compound & system & functional & remark & reaction energy of the ligand's uptake [eV] \\
\hline
pristine rutile SnO2(110) & reaction Sn(dmae)* + Hdmae(g) → Sn(dmae)2* + H* (on O) (dmae = 2-dimethylaminoethoxide) at a top Sn atom (originally bonded to 5 O), simulation cell with a 1.29 nm² cross-section parallel to the surface & RPBE//r2SCAN+rVV10 & not checked against measurements; a state may be metastable; crowded by its periodic images; sensitive to the slab's thickness & 2.06 \\
α-AlF3(01-12) at its sixfold site & reaction Al* + F* + CH3COOH(g) → Al(CH3COO)* + HF(g) at a top Al atom (originally bonded to 6 F), 1.92 nm² cell & HSE06-D3(BJ)//r2SCAN+rVV10 & not checked against measurements & -1.21 \\
ZnF2(101) & reaction Zn* + F* + Al(CH3)3(g) → Zn(CH3)* + AlF(CH3)2(g) at a top Zn atom (originally bonded to 5 F), simulation cell with a 1.32 nm² cross-section parallel to the surface & RPBE//r2SCAN+rVV10 & not checked against measurements & -0.23 \\
fluorinated m-ZrO2(-111) with 18.0 F/nm² & reaction Zr(NMe2)2* + F* + HNMe2(g) → Zr(NMe2)3* + HF(g) at a top Zr atom (originally bonded to 6 F; already out on the surface, 6.4 Å from its lattice site), reconstructed surface, 1.33 nm² cell & rev-vdW-DF2//r2SCAN+rVV10 & not checked against measurements; includes a rearrangement of the surface; the last uptake includes an O atom's return to its site; the surface has many rebuilt forms, and lower ones may exist; the surface is metastable, as it has a lower form & 1.28 \\
NiCl2(10-14) carrying one additional NiCl2 formula unit & reaction Ni* + THF(g) → Ni(THF)* at the added Ni atom (originally bonded to 4 Cl), simulation cell with a 1.44 nm² cross-section parallel to the surface & r2SCAN+rVV10 & not checked against measurements & -1.46 \\
fluorinated α-Al2O3(0001), with 10.2 F per nm² & reaction Al* + F* + CH4(g) → Al(CH3)* + HF(g) at a top Al atom (originally bonded to 3 F and 3 O), in a rebuilt form of the surface, 1.37 nm² cell & HSE06-D3(BJ)//r2SCAN+rVV10 & not checked against measurements; a state may be metastable; the surface has many rebuilt forms, and lower ones may exist & 1.77 \\
β-ZrF4(100) with one ZrF4 adunit & reaction Zr(OCH3)2* + F* + CH3OH(g) → Zr(OCH3)3* + HF(g) at the added Zr atom (originally bonded to 6 F), simulation cell with a 1.54 nm² cross-section parallel to the surface & RPBE//r2SCAN+rVV10 & not checked against measurements & 0.11 \\
chlorinated monoclinic HfO2(-111), with 9.2 Cl per nm² & reaction Hf(CNCH3)* + CNCH3(g) → Hf(CNCH3)2* at a top Hf atom (originally bonded to 4 O and 3 Cl), 1.31 nm² cell & ωB97M-V//r2SCAN+rVV10 & not checked against measurements; a state may be metastable; includes the strain of a crowded layer; may include a rearrangement of the surface & -0.75 \\
GaF3(01-12) carrying one additional GaF3 formula unit & reaction Ga* + F* + Zn(C2H5)2(g) → Ga(C2H5)* + ZnF(C2H5)(g) at the added Ga atom (originally bonded to 6 F), simulation cell with a 2.01 nm² cross-section parallel to the surface & rev-vdW-DF2//r2SCAN+rVV10 & not checked against measurements & -0.95 \\
SrF2(111) & reaction Sr(dmae)* + F* + Hdmae(g) → Sr(dmae)2* + HF(g) (dmae = 2-dimethylaminoethoxide) at a top Sr atom (originally bonded to 7 F), simulation cell with a 1.29 nm² cross-section parallel to the surface & RPBE//r2SCAN+rVV10 & not checked against measurements; crowded by its periodic images & 1.16 \\
CuCl(110) & reaction Cu* + CH3CN(g) → Cu(CH3CN)* at a top Cu atom (originally bonded to 3 Cl), simulation cell with a 1.60 nm² cross-section parallel to the surface & rev-vdW-DF2//r2SCAN+rVV10 & not checked against measurements; the whole slab distorted, so it may not be the real surface & -0.83 \\
CdF2(111) & reaction Cd* + F* + Zn(C2H5)2(g) → Cd(C2H5)* + ZnF(C2H5)(g) at a top Cd atom (originally bonded to 7 F), 1.50 nm² cell & ωB97M-V//r2SCAN+rVV10 & not checked against measurements; a state may be metastable & 0.95 \\
bare bixbyite Sc2O3(111) & reaction Sc* + CH3COOH(g) → Sc(CH3COO)* + H* (on O) at a top Sc atom (originally bonded to 5 O), 1.67 nm² cell & ωB97M-V//r2SCAN+rVV10 & not checked against measurements; a state may be metastable & -2.49 \\
MnCl2(10-14) & reaction Mn(OiPr)* + Cl* + iPrOH(g) → Mn(OiPr)2* + HCl(g) at a top Mn atom (originally bonded to 5 Cl), simulation cell with a 1.58 nm² cross-section parallel to the surface & RPBE//r2SCAN+rVV10 & not checked against measurements & 0.98 \\
3/4-ML F-covered GaN(0001) (ML = one F per top Ga) & reaction Ga* + F* + HCOOH(g) → Ga(HCOO)* + HF(g) at a top Ga atom (originally bonded to 3 N and 3 F), simulation cell with a 1.40 nm² cross-section parallel to the surface & rev-vdW-DF2//r2SCAN+rVV10 & not checked against measurements; the polar slab has an unscreened field & -1.18 \\
amorphous ZrF4 & reaction ZrI2* + F* + SiI4(g) → ZrI3* + SiFI3(g) at a top Zr atom (originally bonded to 6 F), simulation cell with a 1.39 nm² cross-section parallel to the surface & r2SCAN+rVV10 & not checked against measurements; one site of one small amorphous model & 0.19 \\